Computed values

Within AM05, Hg$_2$ZnTe$_3$ (P3m1) is found to have an E$_f$ of -0.19 eV atom⁻¹.
Within PBEsol, Ba$_2$FeTaO$_6$ (P4/mmm) (remark: doubtful: the average over energy may be far from the value at the Fermi level itself, and can even change the other way) is found to have a near-Fermi-level density of states (DOS, window half-width ≈ 0.2 eV) of 0.230 states/eV per atom and a spin polarization near the Fermi level of -56.86 %.
CdS (F$\bar{4}$3m) (using the CdSe cell parameters) was studied in LDA, where its Poisson's ratio (Voigt–Reuss–Hill average) equals 0.260, its polycrystalline P-wave velocity equals 3.818 km/s, its isotropic aggregate V$_S$ equals 2.176 km/s and its elastic Debye temperature θ$_D$ equals 238.4 K. Experiment gives unstrained CdS (P63mc) a longitudinal speed of sound of 4.47 km/s. Experiment gives unstrained CdS (hexagonal, P63mc) a Poisson's ratio of 0.38 (293 K, polycrystal average from single-crystal data). Experiment gives unstrained CdS (wurtzite, P63mc) a transverse speed of sound of 1.84 km/s and a Debye temperature of 215 K (calorimetric, low-temperature limit).
Sr$_2$TiRuO$_6$ (P4/mbm) (+2% equibiaxial strain in (001), other strain components zero) was studied in PBE, where its near-Fermi-level density of states (DOS, window half-width ≈ 0.4 eV) equals 0.264 states/eV per atom, its spin polarization near the Fermi level equals -40.62 %, its maximum spin magnetic moment on a single atom equals 1.367 μB, its ΔE vs. the undeformed cell equals 10.36 meV atom⁻¹ and its average in-plane normal stress (+ tensile, − compressive) equals 6.816 GPa.
Within PBEsol, CdZn4S4Se (R3m) is found to have an electron band mass of 0.11 mₑ.
Ge$_2$InSbTe$_5$ (P3m1) was studied in rVV10, where its near-Fermi-level density of states (DOS, window half-width ≈ 0.2 eV) equals 0.336 states/eV per atom.
Within PET-MAD-S 1.6 (machine-learned potential), ordered Sn$_{0.0625}$Ge$_{0.1875}$Si$_{0.75}$ (R3m) (under biaxial strain of -1.5% in the (0001) plane) is found to have a ΔE vs. the undeformed cell of 5.561 meV atom⁻¹ and an average in-plane normal stress (+ tensile, − compressive) of -2.833 GPa.
Within PBEsol, ordered CuIn$_{0.5}$Ga$_{0.5}$S$_2$ (I$\bar{4}$) is found to have a V/N of 19.7 Å³/atom.
Within rev-vdW-DF2, Hf4Zr3N7 (R-3m) is found to have a near-Fermi-level density of states (DOS, window half-width ≈ 0.4 eV) of 0.305 states/eV per atom.
Within r2SCAN, ordered LiCl$_{0.5}$Br$_{0.5}$ (P3m1) (under biaxial strain of +2% in the (0001) plane) is found to have a V/N of 23.1 Å³/atom.
Within optB88-vdW, ScPb$_2$TaO$_6$ (Pmm2) is found to have a calculated bandgap of 2.57 eV.
Mo2Co (Fm-3m) was studied in LDA, where its E$_f$ equals 0.61 eV atom⁻¹.